We ran PET-OMat-S (machine-learned potential) on In_Si in a sheet of SiS2 (1 out of 8) and found that its substitution energy is 1.33 eV.
We ran rev-vdW-DF2 on Pb3MgO4 (I4mm, #107) and found that its density is 7.565 g/cm³, its mean distance to the nearest neighbour is 2.135 Å, its lattice constant a is 5.693 Å, its lattice constant c is 9.616 Å, its mean distance from Pb to its 4 nearest neighbours is 2.343 Å and its mean distance from Mg to its 4 nearest neighbours is 2.011 Å.